Computed values

Compound; Case; Method; Remark; Core-level In 3d binding-energy shift (relative to its element's mean in the defect-free film) [eV]
amorphous InGaZnO4 of low density (5.53 g/cm³); "In atom (with a share of the trapped electrons; neighbours O at 2.09, 2.12, 2.14 and 2.23 Å; nearest metal In at 2.77 Å; 5.63 Å from the defect) at interstitial H (charge -1; as a hydroxyl; nearest metals Zn at 2.4 Å, Zn at 2.4 Å, Ga at 2.5 Å, In at 2.9 Å and Ga at 2.9 Å)"; LAK ΔSCF on r2SCAN geometries; "not checked against measurements; a learned potential made the glass; metals trap two of the electrons, and in HSE06 such forms are almost never as stable as charge +1; includes a lasting rearrangement of the glass; without the cell's charged background, about 0.2 eV higher per unit of positive charge"; -0.29